DFT results

crystal & symmetry & functional & lowest zone-centre optic mode frequency (negative when imaginary) [1/cm] \\
\hline
Rh$_2$FeSe$_6$ & C2/m & PET-OMat-S (machine-learned potential) & 78.30 \\